First-principles data

| Compound | Case | Theory | Remark | Hafnium 4f7/2 ionisation energy referred to the adsorbate-free surface's vacuum level after calibration against a single measured line [eV] |
|---|---|---|---|---|
| monoclinic HfO<sub>2</sub>(-111) hydroxylated to 2.3 bridged and 2.3 terminal OH groups/nm² | surface Hf atom (bonded to 6 O, and to C of the adsorbate; 1.5 Å below the adsorbate-free surface's top heavy atom) beside intact adsorbed 1,3-dimethylimidazol-2-ylidene, adsorbed at a surface density of 0.76 × 10¹⁴ per cm² | PBEsol ΔSCF on r²SCAN+rVV10 geometries | its lab check passed, but had no case like this; its calibration, in a metal, may not carry over; less sure for a transition metal in a compound | 21.07 |